Simulation summary

Q: What does RPBE give for B at the Σ9 (221)[1-10] symmetric tilt boundary in face-centred cubic Cu (with 1.3 solute atoms per square nanometre) (remark: the same calculation in r2SCAN missed its lab check)?
A: The segregation energy from its most stable site in bulk Cu (negative if bound) (most stable site) is -1.06 eV.